Computed values

Within DFT-HSE06, the hydrogen interstitial complexed with titanium substituting for silicon in 4H-silicon carbide (4H polytype, charge 0, spin 1/2, on the quasi-cubic site of Si, about Cs symmetry, nucleus: C with 4 Si at 1.89 to 1.91 Å, 5.15 Å from the atom with the most spin) (remark: this charge is never the stable one) is found to have an A(¹³C) principal value (smallest in magnitude) of 7.33 MHz, an intermediate-magnitude principal value of the ¹³C hyperfine tensor of 7.40 MHz, a ¹³C hyperfine principal value Azz (largest in magnitude) of 10.5 MHz and a core spin-polarisation contribution to the ¹³C Fermi contact term of -0.88 MHz.
A surface Mo atom (bonded to H and 10 Mo, and to Si of the adsorbate; level with the adsorbate-free surface's top heavy atom; one of 2 alike) beside intact adsorbed SiH3(NEt2) on bare Mo(110) (coverage 0.89 per nm²) was studied in r2SCAN ΔSCF on r2SCAN+rVV10 geometries (remark: its lab check passed, but had no case like this; at best metastable, as a reacted form is lower), where its BE(Mo 3d5/2) relative to the Fermi edge with single-line experimental calibration equals 227.64 eV, its Mo 3d5/2 core-level shift with respect to the substrate line equals -0.26 eV, its initial-state contribution to the Mo 3d5/2 core-level shift relative to the substrate peak equals -0.21 eV and its ΔBE_final(Mo 3d5/2) vs. substrate peak equals -0.05 eV.
gaseous ReMe (name: methylrhenium) was studied in binary-encounter-Bethe (BEB) theory on G0W0 levels//ωB97X-D3(BJ) (remark: not checked against measurements), where its total electron impact ionisation cross-section at 8 eV equals 0.346 Å², its total electron impact ionisation cross-section at 10 eV equals 1.14 Å², its total electron impact ionisation cross-section at 12 eV equals 2.29 Å², its total electron impact ionisation cross-section at 15 eV equals 3.99 Å², its total electron impact ionisation cross-section at 20 eV equals 6.45 Å² and its total electron impact ionisation cross-section at 30 eV equals 9.22 Å².
Within r2SCAN+rVV10, the reaction In-O + HCl → In-Cl + H-O of one molecule with one In-O bond in non-crystalline In₂O₃ (one 2.02 Å bond screened for low product energy, nearest neighbours 5 O for the attacked In and 3 In for the leaving O, whose remaining bonds lie 91° and 119° from this one) (remark: this method missed its lab check on reaction energies; a learned potential made the glass; other bonds change too; the search is unsure in glasses with a metal; the molecule falls apart with no barrier; the attacked bond doesn't fully break) is found to have a reaction energy ΔE referenced to the isolated molecule and the bare glass, negative if favorable of -0.66 eV.
Within DFT-HSE06, lanthanum substituting for zirconium complexed with carbon substituting for oxygen in ordered Hf₀.₅Zr₀.₅O₂ [Pc] (ordered alloy, lowest-energy configuration for each charge state) (remark: the supercell may bias an open shell's anisotropy; not checked against measurements) is found to have a change in defect formation energy at -1.5% volumetric strain under hydrostatic deformation, charge state 0 of 320 meV, a change in defect formation energy at +1.5% volumetric strain under hydrostatic deformation, charge state 0 of -312 meV, a formation enthalpy change of the defect in charge state 0 with -2% equibiaxial strain in the (001) plane of 474 meV and a change in defect formation energy at -1% strain under uniaxial stress along [100], charge state 0 of 97 meV.
A suspended 1.35 nm diameter [2-1-10]-oriented nanowire of Al₃Ir intermetallic [P6₃/mmc] (40 atoms per unit cell, composition Al₃₀Ir₁₀, T = 300 K, transport along the wire axis) was studied in PBEsol + non-self-consistent spin-orbit coupling on rescaled r2SCAN geometries (remark: not checked against measurements), where its ballistic-limit conductance (chemical potential shift Δμ = -0.2 eV) equals 8.71 G₀, its ballistic-limit conductance (chemical potential shift Δμ = -0.1 eV) equals 8.21 G₀, its ballistic-limit conductance (chemical potential shift Δμ = +0.1 eV) equals 6.93 G₀ and its ballistic-limit conductance (chemical potential shift Δμ = +0.2 eV) equals 7.37 G₀.
Within LAK on r2SCAN geometries, a Ga atom (bonded to 5 O; 3.47 Å from the defect) at interstitial H (charge -1; as a hydroxyl; nearest metals Zn at 2.3 Å, Ga at 2.3 Å, In at 2.5 Å, Ga at 2.8 Å and Ga at 3.0 Å) in amorphous In-Ga-Zn oxide (In:Ga:Zn = 1:4:1) (remark: such values missed their lab check; a learned potential made the glass; metals trap two of the electrons, and in HSE06 such forms are almost never as stable as charge +1) is found to have a ⁷¹Ga C_Q of 9.4 MHz.
H_i close to the Si(001)–HfSiO₄ boundary (0.1 Å into the Si from interface 1, the upper (001) face of Si against HfSiO4, bonded to 1 O at charge +1, bonded to 1 Si at charge -1) was studied in TASK (remark: one site in one model; a metastable level in HSE06; its rebonding leaves an atom further out short of a bond; its depth differs with its charge; the same calculation in HSE06 missed its lab check), where its Et − Ev (0/-1), Si equals 0.10 eV.
Within PBEsol + harmonic transition-state theory on rescaled r2SCAN geometries and vibrations, S migration by the interstitial mechanism in AuAl2 [Fm-3m] (at rest S takes a site of Au and pushes that atom out) (remark: not checked against measurements; the lowest interstitial has a host atom off its site, which may take a high barrier to reach; in the undisturbed crystal it would dissolve less, bind to vacancies more strongly and perhaps move faster; most of the impurity would be trapped at vacancies, so a measured diffusivity would be lower) is found to have a log10 diffusivity (m²/s, T = 100 °C) of -15.2, a log10 diffusivity (m²/s, T = 400 °C) of -11.0, a log10 diffusivity (m²/s, T = 800 °C) of -9.1, an activation energy for diffusion from the Arrhenius slope at 400 °C of 0.69 eV and a log10 D0 (D0 in m²/s, T = 400 °C) of -5.8.
a threefold-coordinated As with a dangling bond (bonded to three Ga) near the HfO₂/GaAs(110) interface (1.2 Å into the GaAs from interface 2, the lower (110) face of GaAs against HfO2, total charge 0, reaction: As• + H2O → As-OH + H) was studied in HISS (remark: one path at one site in one model; the released atom ends up bonded, not free; an end point may not be fully relaxed; more than one step, with one saddle converged; the path dips below its start; not checked against measurements), where its ETS − EIS equals 2.25 eV.
Within r2SCAN+rVV10, the reaction O-H* + O-SiHMe(OEt)* → (O)2SiHMe* + EtOH (later ligand exchange; following O-H* + SiHMe(OEt)2 → O-SiHMe(OEt)* + EtOH; the grafted Si is bonded to one O of the surface) on SiO₂ (amorphous, OH coverage 4.1 nm⁻²) (1.45 nm² surface cell) (remark: one patch of a glass that a learned potential made; the reference surface relaxed to a lower form) is found to have a H-O distance at the transition state (a bond that the reaction forms, shorter of two) of 1.36 Å, a H-O distance at the transition state (a bond that the reaction forms, longer of two) of 1.48 Å, a TS bond length of the new Si-O bond of 1.91 Å, a transition-state O-H bond length, shorter of the two bonds broken of 1.04 Å, an interatomic O-H distance at the TS for the longer of two bonds that break of 1.09 Å and a saddle-point distance R(Si···O) of the bond broken in the reaction of 1.81 Å.
Within optB88-vdW//rev-vdW-DF2, scission of surface-bound SiH₂SiH into surface-bound SiH₂ and SiH on the Co/Si termination of CoSi₂(110) (remark: the same calculation in rev-vdW-DF2 missed its lab check; the barrier may be far too high, as the path may not begin at the reactant's lowest pose; no saddle, as the path falls straight to the products) is found to have an E_max(proposed path) − E(adsorbed reactant) of 0.70 eV.
Within rev-vdW-DF2, Al(CH3CH(CH2)CH3)3 adsorbed on Al/Cu-terminated η2-CuAl(001) (axes b < c < a) (remark: this method missed its lab check; a pose with a barely broken bond is lower; some starts fell apart, so it may be short-lived) is found to have an adsorption energy, with more negative values meaning stronger binding of -1.55 eV and a ΔEf (vs. Al(s), CH₄(g), H₂(g)) of 6.26 eV.
The reaction Si-H + NH3 → Si-NH2 + H2 of one molecule with one Si-H bond in hydrogenated amorphous silicon (a-Si:H) containing 10% hydrogen (H₁₂Si₁₀₈ supercell) (one 1.5 Å Si–H bond picked for a low transition state, attacked Si bonded to H at 1.50 Å and Si at 2.35, 2.36 and 2.38 Å, leaving H bonded to 1 Si) was studied in transition-state theory on r2SCAN+rVV10 (remark: not checked against measurements; a learned potential made the glass; other bonds change too; some cells of the glass have a lower form; the highest of 2 saddles; rough, as the saddle's unstable mode wasn't resolved; no tunnelling or back reaction), where its reaction rate per bond at 400 °C in equilibrium with a gas reservoir at 1 bar (log10 of the value in s⁻¹) equals -2.5 and its reaction rate per bond at 900 °C in equilibrium with a gas reservoir at 1 bar (log10 of the value in s⁻¹) equals 0.9.
Chromium substituting for silicon in titanium monosilicide (TiSi) [Pnma] was studied in PBEsol on r2SCAN geometries (remark: not checked against measurements), where its heat of solution of chromium (references: bulk Cr and bulk Si) equals 2.60 eV.
the second transition state in the aqueous cleavage of the Si-O bond of Si(OH)3-OGe(OH)3 (a cluster model of SiGe's oxide) by water (helped by NH3) (3 further explicit waters, etchant at 1 mol/L, associative path; at this point: Si-O breaks) was studied in B3LYP-D4/C-PCM, where its d(Si–O) for the bond to the leaving group equals 2.327 Å and its imaginary frequency (absolute value) equals 179 1/cm.
Within DFT-r2SCAN, a Ga atom (bonded to 4 O; 3.61 Å from the defect) at an O vacancy with one H 3.7 Å away (charge -1; as H on metal; the missing O was bonded to 1 Ga and 3 Zn; the metals nearest to the vacant site are Ga at 1.3 Å, Ga at 1.7 Å, Zn at 2.3 Å, Zn at 3.3 Å and Zn at 3.4 Å) in non-crystalline In–Ga–Zn oxide with [In]:[Ga]:[Zn] = 1:3:6 (remark: not checked against measurements; a learned potential made the glass; metals trap two of the electrons, and in HSE06 such forms are almost never as stable as charge +1; without the cell's charged background, about 0.2 eV higher per unit of positive charge; with the core hole its sign may differ) is found to have a Ga 1s BE shift (initial state only) vs. mean Ga BE of the defect-free film of 0.11 eV and a ΔEB(Ga 1s, initial state) with respect to the same site in the defect-free cell of 0.04 eV.
Within harmonic transition-state theory on r2SCAN+rVV10//rev-vdW-DF2, the formation of CH₃O* and H* from CH₃OH* on the Ru(0001) slab with Cp preadsorbed at a surface density of 1.3 nm⁻² (1.59 nm² surface supercell) (remark: the same calculation in rev-vdW-DF2 missed its lab check on clean surfaces' barriers; any barrier to entering the layer is left out) is found to have a log₁₀ of the reaction probability per gas-surface collision at 300 °C, without blocking by the layer of -0.6.
Within r2SCAN ΔSCF on r2SCAN+rVV10 geometries, a C atom (in a molecule with no bond to the surface; bonded to 3 H and Si; one of 3 alike) of intact adsorbed SiMe3(NMe2) on amorphous Si₃N₄ slab terminated by NH₂ (4.3 nm⁻²) and NH (4.3 nm⁻²) (at a coverage of 0.86/nm²) (remark: not checked against measurements; one small patch, and a learned potential made the glass; the surface is metastable, as it has a lower form) is found to have a ΔBE(C 1s) vs. C bonded to 3 H and 1 Si in Me3SiNMe2(g) of -0.76 eV, a C 1s BE shift (initial-state only, vs. C bound to 3 H and Si in TMSDMA gas) of 0.17 eV and a C 1s final-state shift relative to C bonded to 3 H and Si in gas-phase DMATMS of -0.93 eV.
Within rev-vdW-DF2, the reaction HCOOH* → CHOH* + O* on Rh(211) precovered with 9.4 CO per nm² (1.07 nm² cell) (remark: not checked against measurements) is found to have a reaction energy for separately adsorbed reactants and products of 0.96 eV.
gaseous CdC13H31NP2Se2 in the saturated vapor over solid Cd2(C12H28NP2Se2)2(Me)2 (C12H28NP2Se2 has SMILES CC(C)P(=[Se])(N=P([Se-])(C(C)C)C(C)C)C(C)C) (molecular solid, P-1, 1 f.u. per primitive cell) was studied in r2SCAN-D4//rev-vdW-DF2 (remark: the same calculation in rev-vdW-DF2 missed its lab check on differences between like compounds; melting and decomposition are ignored; this method overstates metal-organics' vapor pressures, on average over tenfold), where its mole fraction in the saturated vapor at a total pressure of 1 Torr equals 1.
An O atom (of a hydroxyl; neighbours In at 2.16 Å (which has 6 O), In at 2.32 Å (6 O), In at 2.48 Å (6 O); H at 0.983 Å; 0.98 Å from the defect) at interstitial H (charge -1; as a hydroxyl; nearest metals In at 2.5 Å, In at 2.5 Å, Zn at 2.5 Å, In at 2.8 Å and In at 3.0 Å) in non-crystalline In–Ga–Zn oxide with [In]:[Ga]:[Zn] = 4:1:1 was studied in DFT-r2SCAN (remark: such values missed their lab check; a learned potential made the glass; metals trap two of the electrons, and in HSE06 such forms are almost never as stable as charge +1; includes a lasting rearrangement of the glass), where its ¹⁷O quadrupolar coupling constant C_Q equals -5.51 MHz and its EFG asymmetry parameter η equals 0.58.
Calcium substituting for gallium complexed with boron substituting for gallium in gallium nitride (GaN) (charge -1, Cs symmetry, local vibrational mode: the 6th highest of 8 found about its light atoms, in a phonon gap) was studied in DFT-r2SCAN (remark: its lab check passed, but had no case like this; the structure may be metastable in r2SCAN), where its ¹¹B→¹⁰B isotope shift of the harmonic frequency for the defect's B atom equals 5.1 1/cm.
Within HISS, N_O near the a-Al₂O₃/a-InGa₃Zn₂O₈ interface (0.2 Å into the amorphous InGa3Zn2O8 from interface 1, at a site bonded to 1 Al + 1 Ga + 1 Zn, Fermi level at the VBM of amorphous InGa3Zn2O8, against N2 molecules and O2 molecules) (remark: one site in one model; not checked against measurements) is found to have a formation energy of the defect with charge q = 0 of 4.78 eV and a formation energy of the defect with charge q = -1 of 7.97 eV.